- CoP2O6 (C2/c): r²SCAN+U elastic constant C11 153 GPa, elastic constant C12 60.6 GPa, elastic constant C13 47.1 GPa, elastic constant C22 127 GPa, elastic constant C23 47.4 GPa, elastic constant C33 217 GPa
- Sc2MgPd4Sn (R-3m): r²SCAN electric field gradient asymmetry η at the tin nucleus 0.00